When BaNiZn (P63/mmc) is calculated with MACE-MPA-0 (machine-learned potential), the bulk modulus is 36 GPa.
We ran PET-OMat-S (machine-learned potential) on Ti5WZn2 (I4/mmm) and found that its bulk modulus is 116 GPa.
When Sn₂Sc₆C (Fm3̄m) is calculated with HSE06 hybrid DFT, the bulk modulus is 82 GPa.
We ran DFT (PBEsol) on AlNb (Fd3̄m) and found that its bulk modulus is 149 GPa.